First-principles data

| Crystal | Symmetry | System | Functional | Remark | Result |
|---|---|---|---|---|---|
| tetragonal Li7O2Cl3 | I4/mmm | - | vdW-DF3-opt1 | - | cell volume per atom 12.3 A^3/atom |
| tetragonal ordered Mg0.5Cd0.25Zn0.25Te | P-4m2 | under an applied pressure of 6 GPa | GGA-PBEsol | doubtful: two programs disagree under PBEsol | linear birefringence (e-ray index minus o-ray index) -0.037 |
| Sr2AuSb | P4/mmm | - | vdW-DF3-opt1 | - | enthalpy of formation -0.93 eV per atom |
| MoTlOCl4 | C2 | -1.5% biaxial strain in the (100) plane | vdW-DF-C09 | - | magnetic moment per atom 0.14 μ_B/atom |
| Ga6PAs5 | P3m1 | - | r²SCAN | - | calculated bandgap 1.05 eV |
| rhombohedral Cd2HgBe2Te5 | R3m | - | r²SCAN | without LO-TO splitting | maximum zone-center phonon frequency (no LO-TO splitting) 468 cm⁻¹ |
| trigonal SrSnP2O8 | P-3 | - | GGA-PBEsol | doubtful | calculated E_g (direct) 4.120 eV |
| orthorhombic BaMo2O4 | Imma | - | GGA-PBEsol | - | magnetic moment per atom 0.00 μ_B/atom |